First-principles data

WMoO4 (space group Cmmm) by TPSS (remark: doubtful: it includes the strain energy of another functional's geometry) -> formation energy -1.9 eV per atom
KTlS (space group P3m1) by PBEsol+D3(BJ) -> formation energy -0.9 eV per atom
BaAgZn2Ga (space group Imm2, orthorhombic) by optB88-vdW (remark: doubtful: it includes the strain energy of another functional's geometry) -> formation energy -0.3 eV per atom
Bi3AsTe6 (space group R3m, rhombohedral) by rev-vdW-DF2 (remark: doubtful: it includes the strain energy of another functional's geometry) -> formation energy -0.2 eV per atom
Ge5SSe2Te2 (space group R-3m) by LDA (remark: doubtful: it includes the strain energy of another functional's geometry) -> formation energy -0.2 eV per atom
MgZnTe2 (space group I-42d) by HSE06 -> formation energy -0.8 eV per atom
HfZrCSe (space group P-6m2, hexagonal) by LDA -> formation energy -1.3 eV per atom
YAuO2 (space group R-3m, rhombohedral) by r²SCAN -> formation energy -2.5 eV per atom
Pb2Si3C4Ge (space group I-4m2, tetragonal) by revTPSS (remark: doubtful: it includes the strain energy of another functional's geometry) -> formation energy 0.7 eV per atom
Sc2InYN4 (space group R-3m) by r²SCAN -> formation energy -1.6 eV per atom
Li2ZrSe3 (space group C2/m, monoclinic) by LAK (remark: doubtful: it includes the strain energy of another functional's geometry) -> formation energy -1.5 eV per atom
Mn2Sn (space group I4/mmm, tetragonal) by RPA@PBEsol (remark: doubtful: it includes the strain energy of another functional's geometry) -> formation energy 0.1 eV per atom
CaGeN (space group P4/nmm, tetragonal) by SOGGA (remark: doubtful: it includes the strain energy of another functional's geometry) -> formation energy -0.8 eV per atom
Ta4WRu3 (space group P4/mmm, tetragonal) by r²SCAN -> formation energy -0.3 eV per atom
Ga6AsP2Sb3 (space group C2/m, monoclinic) by PET-OMAD-S (machine-learned potential) -> formation energy 0.0 eV per atom
BaAg3Ga (space group I4mm) by HSE06 -> formation energy -0.2 eV per atom